First-principles data

TiSbTe [C2/m], neutral Sb-on-Ti antisite, 30-atom cell by DFT (LDA) → density of states within about 0.4 eV of the Fermi level 0.411 states/eV per atom